compound & case & method & remark & ΔφBn on switching P from pointing toward the electrode to pointing away from it [eV] \\
\hline
(001)-oriented polar orthorhombic Hf0.5Zr0.5O2 (space group Pca2_1) between short-circuited (110)-oriented tungsten electrodes & 8 cation planes thick, ordered alloy, bcc W strained to fit the film, abrupt single-domain model, polarization counted from cubic fluorite, with Nb in place of all the outermost cations and 1/2 O added for each outermost cation at its top interface, at the top electrode & TASK on r²SCAN+rVV10 geometries & the same calculation in r2SCAN+rVV10 missed its lab check; includes any change in the interface's bonding & 0.09 \\